Simulation summary

LiTiTe2 in P-3m1 by r²SCAN+D4 -> calculated density 5.47 g/cm³, decomposition energy (negative if stable) 0 meV per atom, Fermi-level density of states 0.29 per eV per atom
MoSiO5 in #9 by r²SCAN -> volume per atom 13 A^3/atom
Li4P4O8N4H4·4H2O in #2 by r²SCAN -> enthalpy of formation -1.5 eV/atom
Tl5ScO4 in C2/c by r²SCAN+rVV10 -> rigidity modulus 12 GPa, Young's modulus 31 GPa